Calculated properties

Formula, Symmetry, Functional, Formation energy [eV per atom], experiment
B3CuLi3O7, P-1, r²SCAN, -2.3, -
Co3Ge2Si, P1, r²SCAN, -0.1, -
O12PuSb4, Im-3, r²SCAN, -1.8, -
ClH2O2Sc, P2_1/m, r2SCAN+rVV10, -2.2, ClH2O2Sc (phase not stated): formation enthalpy = -303 kcal/mol (298 K)
C3Co3Ta2V4, C2/c, r²SCAN, -0.4, -
BaCd2S3, Cmc21, r2SCAN+rVV10, -1.3, -
La2RhCu3As4, P-4m2, r²SCAN, -0.8, -
ScNi5B2, Immm, r²SCAN, -0.4, -
Ga4IrPd3, R3, r²SCAN, -0.6, -
CaNa2S4Zn2, C2/m, r²SCAN, -1.4, -
Cl2Cs8O3, C2/m, r2SCAN+rVV10, -1.5, -
Cu4Y, I4/mmm, r²SCAN, -0.1, -
C7H2AgI3O2, P2_1/c, r2SCAN+rVV10, 0.0, -
Cs2AgAuBr2Cl4, I4/mmm, r2SCAN+rVV10, -1.3, -
C4H6N8O8, P2_1, r2SCAN+rVV10, -0.1, -
BiHoK2S4, P2/m, r2SCAN+rVV10, -1.6, -
AsInPt5, P4/mmm, r²SCAN, -0.4, -
Ba2Se5UZn, Cmc2_1, r2SCAN+rVV10, -1.8, -
BaPtBi3, Pmn21, r2SCAN+rVV10, -0.6, -
Co2Fe4GeSi, P-4m2, r²SCAN, -0.2, -
RaMn3(PO4)3, Imma, r2SCAN+U, -2.6, -
AgCl6LiPd, P4_2nm, r²SCAN, -0.9, -
C6H14N8O2, C2/c, r2SCAN+rVV10, -0.2, -
CsNpO4, P4/mmm, r²SCAN, -2.6, -
Ag4Gd4Rb2S9, C2/m, r²SCAN, -1.6, -
Au3Ti4W, P4/mmm, r²SCAN, -0.3, -
Hg2I6PaTl2, C2/m, r2SCAN+rVV10, -0.7, -
Ce2Cl3I3, P-6, r2SCAN+U, -2.2, -
CdO4TlV, P2_1/m, r2SCAN+rVV10, -1.9, -
C14H12N2O4Pb, P-1, r2SCAN+rVV10, -0.3, -
Cu2MgO12Si4, P-1, r²SCAN, -2.3, -
CuMg14Zn, P-6m2, r²SCAN, 0.0, -